| Crystal | System | Functional | Remark | Result |
|---|---|---|---|---|
| P at the Σ17 (530)[001] symmetric tilt grain boundary in bcc Mo | most stable interstitial site, one solute atom per 0.87 nm² | DFT (r2SCAN) | this method missed its lab check | segregation energy from a substitutional site in bulk Mo (negative if bound) -1.88 eV |
| P at the coincidence interface of Mo(110) with O-terminated α-quartz SiO2(0001) | substituting for Mo 0.9 Å from the interface plane, one solute atom per 1.19 nm², matched at 17:6 surface cells, rotated by 4.7°, SiO2 strained by -0.9% and -4.3% | DFT (r2SCAN) | not checked against measurements; an idealized interface, with no sites tried inside the SiO2; the partner has distorted | segregation energy from a substitutional site in bulk Mo (negative if bound) -1.21 eV |
| cobalt at the coincidence-lattice interface of molybdenum (110) with the tantalum-terminated (0001) face of WC-type TaN | area per solute 1.05 nm², supercell with 15:14 surface cells, rotation angle 0.4°, in-plane strains in TaN of 1.4% and -0.7% | DFT-PBEsol | not checked against measurements; an idealized interface, with no sites tried inside the TaN | segregation energy from a substitutional site in bulk Mo (negative if bound) (most stable site) -0.40 eV |
| Cl at the coincidence interface of Mo(110) with TiN(001) | one solute atom per 0.84 nm², matched at 12:10 surface cells, rotated by 26.2°, TiN strained by -1.9% and -4.1% | DFT (r2SCAN) | not checked against measurements; an idealized interface, with no sites tried inside the TiN | segregation energy from a substitutional site in bulk Mo (negative if bound) (most stable site) -2.85 eV |